Calculated properties

Ni5Zn2B2As [P4/mbm]
functional: DFT (PBE)
magnetic moment per atom: 0.00 μ_B/atom

Ge2Sc2Te5 [P-3m1], P-3m1 order with 29% unlike pairs
functional: rev-vdW-DF2
lattice parameter a: 4.169 Å
c: 17.06 Å
ρ: 5.645 g/cm^3
mean distance to the closest neighbouring atom: 2.917 Å

TiAg2 [I4/mmm], pressurized to 9 GPa
functional: optB88-vdW
density of states N(E) averaged over approximately EF ± 0.2 eV: 1.048 states/eV per atom
mean Fermi velocity ⟨vF⟩: 3.787 10⁵ m/s

ScGaO3 [C2/m]
functional: DFT (PBE)
remark: doubtful
direction-averaged hole mass mh (harmonic mean): 1.465 m0